crystal; space group; theory; result
Rb₂B₂P₂O₉; P1̄, #2; r2SCAN meta-GGA; "m_e* (DOS) 0.52 m_0; effective density of states in the conduction band at 300 K 9.3e+18 per cm³; energy separation to the next conduction band 1.98 eV; hole effective mass 7.7 m_0; valence-band density-of-states effective mass 14 m_0; valence band effective density of states N_v at 300 K 1.3e+21 per cm³"
Y6In3O; Cmc21; r2SCAN meta-GGA; "N_4d(E_F) of Y in states/(eV·Y atom) 0.67; N_5s(E_F) of In in states/(eV·In atom) 0.022; N_5p(E_F) of In in states/(eV·In atom) 0.19; N_2p(E_F) of O in states/(eV·O atom) 0.023"
Al₆MgO₁₀; Cm, #8; r2SCAN meta-GGA; "electron effective mass along a 0.41 m_0; electron effective mass along [010] 0.42 m_0; effective mass of electrons along the ab-plane normal 17 m_0"
VTi₃; Fm3̄m, #225; r2SCAN meta-GGA; "magnetisation μ_0M 0.044 T; Fermi-level spin polarization -41 %"